Compound  Symmetry  Method  Result  measured
Ni3PdO  Pm-3m  DFT-r2SCAN  site moments (Ni) 0.59 μB; site moments (Pd) 0.28 μB  -
Ca3Ni3Si2  Pnma  DFT-r2SCAN  states at the Fermi level 0.53 per eV per atom  -
Cu3TiTe3Se  R3m  r2SCAN+rVV10  electrons per atom (filled shells, Te 5p) 4.5; band centre from the Fermi level (filled shells, Te 5p) -2.62 eV; electrons per atom (filled shells, Se 4p) 4.7; band centre from the Fermi level (filled shells, Se 4p) -3.14 eV  -
Sr3SiP4  Pnma, no. 62  r2SCAN shifted to the HSE06 gap  refractive index at long wavelengths 3.09; electronic permittivity 9.56; refractive index at 589 nm 4.16; birefringence at long wavelengths 0.326; birefringence at 589 nm 1.116; onset of direct absorption at 1 per μm 1.98 eV  -
Ti3TeCl7  P3m1, no. 156  r2SCAN+U+rVV10  electron mass (in the ab plane) 3.9 m_e; electron mass (along c) 30 m_e  -
Ba2Sr2As2O  I4/mmm  r2SCAN+rVV10  electrons per atom (filled shells, Ba 5p) 6.0; band centre from the valence band top (filled shells, Ba 5p) -13.27 eV; electrons per atom (filled shells, As 4s) 1.8; band centre from the valence band top (filled shells, As 4s) -9.01 eV; electrons per atom (filled shells, As 4p) 4.9; band centre from the valence band top (filled shells, As 4p) -1.00 eV  -
Ti6NbSn  Amm2, no. 38  DFT-r2SCAN  energy of formation -0.1 eV per atom  -
C5H3NO3S  Pna2_1, no. 33  r2SCAN+rVV10  distance to the next valence band 0.00 eV  -
RbKIn2I4  P2/m, no. 10  r2SCAN+rVV10  calculated least direct gap 2.70 eV; calculated band gap with spin-orbit coupling 2.61 eV  -
Rh4Pt4In  I4/mmm  DFT-r2SCAN  magnetisation 0.079 T; spin polarisation at Fermi level -13 %  -
Rb3La3CeS8  R-3m, no. 166  r2SCAN+rVV10 shifted to the HSE06 gap  calculated onset above band gap 0.20 eV; onset of direct absorption at 10 per μm 2.93 eV; direct absorption at 589 nm 0.00 per μm; efficiency of an ideal solar cell 0.5 μm thick by direct absorption 6.7 %  -
V2RhAu  P4/mmm, no. 123  DFT-r2SCAN  net moment 0.0 μB per atom  -
K3CeU2Te6  C2/m, no. 12  r2SCAN+rVV10  energy above hull 0.0 meV/atom; cohesive energy 4.24 eV/atom; density 5.57 g/cm³; formation energy with spin-orbit coupling -1.363 eV/atom  -
In3AlF6  Fmmm, no. 69  DFT-r2SCAN  electron mass (along a) 0.17 m_e; electron mass (along c) 1.5 m_e; electron mass (along b) 2.0 m_e  -
NiPtGa  Pnma, no. 62  DFT-r2SCAN  plasma frequency 4.03 eV; rms Fermi velocity 4.07 ×10⁵ m/s; resistivity times mean free path 13.8 ×10⁻¹⁶ Ω m²; lowest plasma frequency 2.55 eV; highest plasma frequency 5.11 eV; resistivity times mean free path along best axis 10.2 ×10⁻¹⁶ Ω m²  -
alumina  P2/c, no. 13  DFT-HSE06  calculated band gap 6.3 eV  Al2O3 (sapphire, R-3c): band gap = 9.0 eV